First-principles data

HfTaN2 [Pbcm], dilute B solute; r²SCAN; heat of solution of B on N's site: -0.35 eV; heat of solution of B on N's site at saturation: 1.03 eV; change of volume by one atom of B on N's site: 3.4 Å³